Computed values

* As DB (neighbors: 2 Ga, 1 In) with H added, close to the interface between Al2O3 and In0.5Ga0.5As(110), 0.6 Å deep in In0.5Ga0.5As, from interface 1 at its top (110) face bordering Al2O3: DFT-HSE06 (remark: one site in one model; one charge is only metastable; a lower structure may be missing; includes a wider rearrangement of the stack; the carrier is trapped on other atoms nearby; this method missed its lab check) trap energy ET − EV for the +2/+1 transition, with respect to the In0.5Ga0.5As valence band -0.15 eV
* an As vacancy near the interface of pseudomorphic In0.5Al0.5As on In0.5Ga0.5As(001), 9.5 Å into the In0.5Ga0.5As from interface 2, at a site bonded to 2 Ga + 2 In: TASK (remark: one site in one model; a metastable level in HSE06; the same calculation in HSE06 missed its lab check) trap energy ET − EV for the +1/0 transition, with respect to the In0.5Ga0.5As valence band 0.69 eV
* near-interface V_P-H defect in a pseudomorphic In0.5Ga0.5As/InP(001) heterostructure, 2.3 Å deep in InP, measured from interface 1: DFT-HSE06 (remark: one site in one model; this method missed its lab check) trap energy ET − EV for the +2/0 transition, with respect to the In0.5Ga0.5As valence band 0.27 eV